At the r2SCAN+rVV10 level, a free-standing (001) slab of polar orthorhombic (Pca21) ZrO₂ with 6 cation layers (polar axis c, with 1 × (3 O replaced by 2 N) on each face per 27 Å² cell, faces named by its polarization as cut) (remark: not checked against measurements) shows a bulk energy of the parent phase with respect to monoclinic P21/c bulk of 34.8 meV per cation. According to r2SCAN+rVV10, a free-standing (110) film of 3 cation layers cut from tetragonal (P42/nmc) HfO2 (indexed on a 3.6 × 3.6 × 5.2 Å cell, bare) (remark: not checked against measurements) has a bulk energy of the parent phase with respect to monoclinic P21/c bulk of 127.8 meV per cation. According to r2SCAN+rVV10, an isolated slab with 2 metal-atom layers built from bulk P42/nmc Hf₀.₅Zr₀.₅O₂ in the (001) orientation (indexed on a 3.6 × 3.6 × 5.2 Å cell, Hf and Zr in alternate planes, with 2 H2O taken up on each face per 26 Å² cell) (remark: not checked against measurements) has a bulk energy of the parent phase with respect to monoclinic P21/c bulk of 94.5 meV per cation.